Sm2SCl4 [C2/c], (311) surface, ending in 2 Cl over SCl by r2SCAN -> surface energy γ 0.38 J m⁻²
Cu2CdSiTe2S2 [#42], Cd-site vacancy (V(Cd)) by HSE06 -> (−/0) acceptor level above the valence band 0.05 eV, (−/0) acceptor level below the conduction band 1.12 eV, (2−/−) double acceptor level above the valence band 0.21 eV, (2−/−) double acceptor level below the conduction band 0.96 eV